Computed values

bare Co(0001), surface Co atom (bonded to 9 Co, and to C of the adsorbate; 0.1 Å above the adsorbate-free surface's top heavy atom; one of 2 alike) beside intact adsorbed aniline, coverage 1.19 per nm² by r2SCAN+rVV10 → shortest Co-Co bond distance 2.43 Å, Co-Co bond length (max) 2.59 Å, Co–C(ads) bond length 2.04 Å